Simulation summary

DFT-HSE06 run on hexagonal Ta5Nb2N7 (P-6m2) finished: calculated HOMO-LUMO gap = 0.000 eV
HISS+SOC run on monoclinic Hg6ZnSe3Te4 (Cm) finished: calculated HOMO-LUMO gap = 0.099 eV
DFT-HSE06 run on monoclinic SrAgO2 (C2/m), Pt-for-Ag substitution (10-fold site), 1 in every 6 substituted finished: calculated HOMO-LUMO gap = 0.950 eV, net spin magnetic moment per cell = 1 μ_B, largest atomic spin magnetic moment = 0.535 μ_B
SG4 run on orthorhombic In4P2AsSb (Amm2) (remark: doubtful: the k-points may have missed a band edge, or a crossing of bands) finished: calculated HOMO-LUMO gap = 0.095 eV
SG4 run on tetragonal CuIn3P2Te2 (P-4m2), Ge-for-P substitution, 1 in every 8 substituted finished: calculated HOMO-LUMO gap = 0.000 eV
DFT-PBEsol run on Hf3TiS4Se4, Nb substituting for Hf (site 2 of 3) in a sheet, 1 in 9 finished: calculated HOMO-LUMO gap = 0.000 eV
DFT-HSE06 run on chalcopyrite AGSe (I-42d), Ti-for-Ga substitution, 1 in every 8 substituted finished: calculated HOMO-LUMO gap = 1.450 eV, net spin magnetic moment per cell = 1 μ_B, largest atomic spin magnetic moment = 0.876 μ_B
DFT-HSE06 run on Pb3SeTe2 (Immm), Cl substituting for Te, 10% Cl finished: calculated HOMO-LUMO gap = 0.000 eV
DFT-HSE06 run on Si8CGe7 (Pmm2), neutral Si vacancy (site 2 of 6), 32-atom cell finished: calculated HOMO-LUMO gap = 0.000 eV
DFT-r2SCAN run on Hf2PtSe4Te2, neutral Pt-on-Se antisite (site 3 of 4) in a sheet, 27-atom cell finished: calculated HOMO-LUMO gap = 0.158 eV
SOGGA run on Cd5Zn3S3Se5 (P3m1), Ga substituting for Cd (site 1 of 5), 20% Ga finished: calculated HOMO-LUMO gap = 0.000 eV
r2SCAN+D3(BJ) run on orthorhombic Ag2SnTe3 (Fdd2) (remark: doubtful: the k-points may have missed a band edge, or a crossing of bands) finished: calculated HOMO-LUMO gap = 0.048 eV
AM05+SOC run on beta-selenium(IV) oxide (Pmc21), Ir-for-Se substitution (site 2 of 2), 1 in every 8 substituted finished: calculated HOMO-LUMO gap = 0.607 eV
DFT-PBEsol run on tetragonal Cd5S2Se3 (I-4m2), neutral interstitial Cd, 30-atom supercell finished: calculated HOMO-LUMO gap = 0.000 eV
DFT-HSE06 run on cubic Ir3In7 (Im-3m), neutral antisite Ir on the In sublattice (7-fold site), 40-atom supercell (remark: doubtful) finished: calculated HOMO-LUMO gap = 0.092 eV, net spin magnetic moment per cell = 3.999 μ_B
r2SCAN0 run on ilmenite-type zinc metastannate (R-3), Ag-for-Sn substitution, 1 in every 8 substituted finished: calculated HOMO-LUMO gap = 0.000 eV, net spin magnetic moment per cell = 1 μ_B, largest atomic spin magnetic moment = 0.485 μ_B
GAM run on monoclinic Cd5ZnO6 (C2/m), As-for-O substitution (site 1 of 2), 1 in every 18 substituted finished: calculated HOMO-LUMO gap = 0.000 eV
DFT-PBEsol run on monoclinic Ga4NP2As (Pm), neutral antisite Ga on the P sublattice (site 2 of 2), 32-atom supercell finished: calculated HOMO-LUMO gap = 0.000 eV
DFT-HSE06 run on Mg7CoGe6O21 (P1), far pair finished: calculated HOMO-LUMO gap = 2.852 eV, net spin magnetic moment per cell = 2 μ_B, largest atomic spin magnetic moment = 1.219 μ_B
r2SCAN+D3(BJ) run on Hg5S2Te3 (F222), I substituting for Te (site 1 of 2), 1 in 9 finished: calculated HOMO-LUMO gap = 0.000 eV
DFT-HSE06 run on FeSi-type ruthenium monosilicide (P213), Ir-for-Ru substitution, Ir doping level: 25% finished: calculated HOMO-LUMO gap = 0.000 eV
vdW-DF-C09 run on Co3Si7 (Im-3m) finished: calculated HOMO-LUMO gap = 0.154 eV
WC run on indium(III) arsenide (InAs), Au-for-In substitution, 1 in every 16 substituted finished: calculated HOMO-LUMO gap = 0.000 eV
DFT-HSE06 run on triclinic Cd7SnS2Se6 (P1), neutral antisite Se on the S sublattice (next to 6 Cd), 32-atom supercell finished: calculated HOMO-LUMO gap = 0.000 eV
DFT-PBEsol run on orthorhombic Sc3ZnN (Imma) finished: calculated HOMO-LUMO gap = 0.000 eV
DFT-PBEsol run on tetragonal AIS, Cr-for-Ag substitution, 1 in every 8 substituted (remark: doubtful: the moment doesn't fit the electron count, so bands are partly filled on this k-mesh) finished: calculated HOMO-LUMO gap = 0.000 eV
DFT-PBEsol run on Pb4SeTe3 (P-1), In substituting for Pb (next to 1 Se and 5 Te), 1 in 16 finished: calculated HOMO-LUMO gap = 0.000 eV
DFT-PBEsol run on monoclinic HgZnSSe (Pm) finished: calculated HOMO-LUMO gap = 0.028 eV
DFT-HSE06 run on monoclinic iridium pernitride (IrN2) (P21/c), Sr-for-Ir substitution, 1 in every 12 substituted finished: calculated HOMO-LUMO gap = 0.000 eV
DFT-r2SCAN run on monoclinic strontium tungstate (SrWO4) (C2/c), Co-for-W substitution, 1 in every 4 substituted finished: calculated HOMO-LUMO gap = 0.624 eV
v2-sregTM run on trigonal Pt5S4Se5Te (P3m1) finished: calculated HOMO-LUMO gap = 0.000 eV
DFT (LDA) run on trigonal In5GaP5As (P3m1), Sb-for-P substitution (site 4 of 5), 1 in every 20 substituted finished: calculated HOMO-LUMO gap = 0.000 eV